Calculated properties

NbLi2O3 (space group Immm) by DFT-r2SCAN (remark: has imaginary modes; may be too low, without LO-TO splitting) -> maximum phonon frequency 702 cm^-1
GaTlI4 (space group P21/c) by r2SCAN+rVV10 -> Tl RMS displacement per axis at 298 K 0.238 Å, Ga RMS displacement per axis at 298 K 0.180 Å, I RMS displacement per axis at 298 K 0.207 Å
AgIn4AlTe8 (space group P-42m), at 300 K by r2SCAN+rVV10 -> median mean free path of heat-carrying phonons 34 nm, κ-weighted median phonon speed 1.2 km/s, median phonon scattering time for heat-carrying modes 26 ps
BaGaB4O8(OH)·H2O (space group P-1) by DFT-r2SCAN (remark: has imaginary modes; without LO-TO splitting) -> top zone-centre optical mode 3789 cm^-1
PdMg3Y3Ge2 (space group P-62m) by DFT-r2SCAN -> ħΩ_p 2.4 eV, r.m.s. band velocity at the Fermi level 0.42 ×10⁶ m/s, logarithmic moment ω_ln of the Eliashberg function 17 meV, Allen–Dynes root-mean-square phonon frequency ω_2 20 meV, Eliashberg function moment 2∫ω α²F(ω) dω 77 meV², phonon energy at 50% of the integrated e-ph coupling strength λ 18 meV
BiLu3O3 (space group C2/m) by DFT-r2SCAN -> total (electronic + ionic) dielectric constant 27.6
Pd2ZrMgSb2 (space group I-42d) by DFT-r2SCAN -> ⟨ε_∞⟩ 19.03
Hg3AsS4Br (space group P63mc) by DFT-r2SCAN -> ω_LO,max 383 cm^-1